## Cs$_2$TaBr$_6$ (Fm-3m)
PET-MAD-S 1.6 (machine-learned potential) results
longitudinal acoustic velocity (polycrystalline average): 2.086 km/s
v$_t$ (polycrystal): 1.226 km/s
θ$_D$^el: 123.8 K